Simulation summary

When CaPt2Al (Pmmn, orthorhombic) is calculated with r2SCAN, the states at the Fermi level is 0.29 per eV per atom.